DFT results

Task: estimate the LAK ΔSCF on r²SCAN geometries result for an added Y atom (bonded to 6 O at 2.16 to 2.46 Å and 1 Al at 3.41 Å; 2.9 Å into the monoclinic HfO2(001) from the electrode's outer plane) at Y on Hf's site (2.9 Å into the monoclinic HfO2(001) from the electrode's outer plane) in a stack of monoclinic HfO2(001) between Ti3AlC(001) electrodes (remark: atoms' shifts narrowly missed their lab check; one small model of the interface; the stack's own moments are left out; a final state screened by an electron from the metal, up to 1 eV under the poorly screened one; the oxide's binding energies are probably too high).
Answer: ΔBE (Y 3d, Fermi-referenced solid minus vacuum-referenced YF3 gas) -8.20 eV